Computed values

When CaNd2NS2 (P-3m1) is calculated with DFT (r2SCAN), the width of the hyperbolic range of photon energy is 0.73 eV, the chroma C* is 21, the lightness L* is 44, the redness a* is 21, the yellowness b* is -2 and the least plasma energy over polarisations is 1.37 eV.
We ran DFT (r2SCAN) on NaBi3 (Cmmm) and found that its width of the hyperbolic range of photon energy is 0.00 eV, its chroma C* is 1, its lightness L* is 86, its redness a* is 0.00, its yellowness b* is -1 and its least plasma energy over polarisations is 3.27 eV.
When Pd6Te (R-3m) is calculated with DFT (r2SCAN), the width of the hyperbolic range of photon energy is 0.00 eV, the chroma C* is 4, the lightness L* is 81, the redness a* is 2, the yellowness b* is 4 and the least plasma energy over polarisations is 3.97 eV.
When Ta3H2 (Cccm) is calculated with r2SCAN+rVV10, the width of the hyperbolic range of photon energy is 0.00 eV, the chroma C* is 3, the lightness L* is 77, the redness a* is 0.00, the yellowness b* is 3 and the least plasma energy over polarisations is 4.63 eV.
We ran DFT (r2SCAN) on Rh2Ir (Immm) and found that its width of the hyperbolic range of photon energy is 0.00 eV, its chroma C* is 3, its lightness L* is 92, its redness a* is -1, its yellowness b* is 2 and its least plasma energy over polarisations is 8.14 eV.
When Ge4Mo3N9 (R3m) is calculated with DFT (r2SCAN), the width of the hyperbolic range of photon energy is 0.16 eV, the chroma C* is 3, the lightness L* is 61, the redness a* is -3, the yellowness b* is -1 and the least plasma energy over polarisations is 0.00 eV.
When Pr2ZnGe4 (Pnma) is calculated with DFT (r2SCAN), the width of the hyperbolic range of photon energy is 0.00 eV, the chroma C* is 3, the lightness L* is 79, the redness a* is 1, the yellowness b* is 3 and the least plasma energy over polarisations is 2.21 eV.
When ScW2C3 (P6_3/mmc) is calculated with DFT (r2SCAN), the width of the hyperbolic range of photon energy is 0.00 eV, the chroma C* is 10, the lightness L* is 66, the redness a* is -2, the yellowness b* is -9 and the least plasma energy over polarisations is 3.88 eV.
We ran DFT (r2SCAN) on Cu13Al3 (Amm2) and found that its width of the hyperbolic range of photon energy is 0.00 eV, its chroma C* is 16, its lightness L* is 83, its redness a* is 13, its yellowness b* is 10 and its least plasma energy over polarisations is 6.87 eV.
We ran DFT (r2SCAN) on 1T-TaS2 and found that its width of the hyperbolic range of photon energy is 0.30 eV, its chroma C* is 22, its lightness L* is 71, its redness a* is -3, its yellowness b* is 21 and its least plasma energy over polarisations is 2.15 eV.
We ran DFT (r2SCAN) on Au3Ga (Cmce) and found that its width of the hyperbolic range of photon energy is 0.00 eV, its chroma C* is 5, its lightness L* is 87, its redness a* is 1, its yellowness b* is 5 and its least plasma energy over polarisations is 6.10 eV.
When Nb2N3 (Pnma) is calculated with DFT (r2SCAN), the width of the hyperbolic range of photon energy is 0.00 eV, the chroma C* is 1, the lightness L* is 69, the redness a* is 0.00, the yellowness b* is -1 and the least plasma energy over polarisations is 1.67 eV.